According to r²SCAN, CoPd6Cu (space group Fm-3m) has a net spin moment of 0.49 Bohr magnetons per atom.
At the r²SCAN level, HoO6RhSr3 (space group No. 167) (remark: 4f moments left out) shows a net spin moment of 0.00 Bohr magnetons per atom.
According to r2SCAN+U+rVV10, MoO4Zr (space group No. 13) (remark: the magnetic order is undecided) has a net spin moment of 0.33 Bohr magnetons per atom.
At the r²SCAN level, lanthanum nitride (space group No. 107) shows a net spin moment of 0.00 Bohr magnetons per atom.
At the r²SCAN level, OsSbTe (space group No. 14) shows a net spin moment of 0.00 Bohr magnetons per atom.
At the r²SCAN level, Ba3Sb4Zn2 (space group No. 12) shows a net spin moment of 0.00 Bohr magnetons per atom.
According to r2SCAN+U, O6W2Zn (space group No. 31) has a net spin moment of 0.00 Bohr magnetons per atom.
According to r²SCAN, W2AlSi3 (space group P4mm) has a net spin moment of 0.00 Bohr magnetons per atom.
According to r2SCAN+U, K2MoF5 (space group C2/c) has a net spin moment of 0.00 Bohr magnetons per atom.
At the r2SCAN+D4 level, Ge2SeS (space group Pmc21) shows a net spin moment of 0.00 Bohr magnetons per atom.
At the r²SCAN level, Fe3PdSb8 (space group No. 10) (remark: the magnetic order is undecided) shows a net spin moment of 0.00 Bohr magnetons per atom.
At the HSE06 level, Cd2OTe (space group No. 122) shows a net spin moment of 0.00 Bohr magnetons per atom.
According to r2SCAN+rVV10, K2NiF4-type dicalcium silicate (space group No. 139) has a net spin moment of 0.00 Bohr magnetons per atom.
According to HSE06, trirutile magnesium tantalate has a net spin moment of 0.00 Bohr magnetons per atom.
At the r²SCAN level, BMg2N3Zn (space group No. 194) shows a net spin moment of 0.00 Bohr magnetons per atom.
According to r²SCAN, Bi2GaIn (space group No. 122) has a net spin moment of 0.00 Bohr magnetons per atom.
According to r²SCAN, La5Pb3Ru (space group No. 193) has a net spin moment of 0.00 Bohr magnetons per atom.
At the r²SCAN level, N3Ti2V2Zn (space group No. 194) shows a net spin moment of 0.00 Bohr magnetons per atom.
According to r2SCAN+rVV10, Cs2F4Zn (space group No. 139) has a net spin moment of 0.00 Bohr magnetons per atom.
At the rev-vdW-DF2 level, NbSSe (space group No. 164) shows a net spin moment of 0.00 Bohr magnetons per atom.
At the r²SCAN level, Ca3PtAl8O16 (space group Cm) shows a net spin moment of 0.00 Bohr magnetons per atom.
At the r²SCAN level, BMnO3 (space group No. 15) shows a net spin moment of 0.00 Bohr magnetons per atom.
At the r²SCAN level, Ba16MoGe16Si15 (space group R3) shows a net spin moment of 0.00 Bohr magnetons per atom.
According to r²SCAN, allabogdanite (Fe2P) (space group Pnma) has a net spin moment of 1.02 Bohr magnetons per atom. Experimentally, Fe2P (hexagonal, P-62m) has a saturation moment per atom of 0.98 μB.